hexagonal Co1 Ir1 Ta1 (P63/mmc)
functional: optB88-vdW
mean density of states in a window of roughly ±0.2 eV centred on EF: 0.775 states/eV per atom

tetragonal Al1 C2 Hf1 (P4/mmm)
functional: HSE06
mean density of states in a window of roughly ±0.2 eV centred on EF: 0.508 states/eV per atom
mean carrier speed at the Fermi energy: 4.773 10⁵ m/s

tetragonal La3 N3 Zn1 (P4/mmm)
functional: HSE06
mean density of states in a window of roughly ±0.2 eV centred on EF: 0.318 states/eV per atom

monoclinic Ag2 Al2 Mg1 (C2/m)
functional: HSE06
mean density of states in a window of roughly ±0.2 eV centred on EF: 0.207 states/eV per atom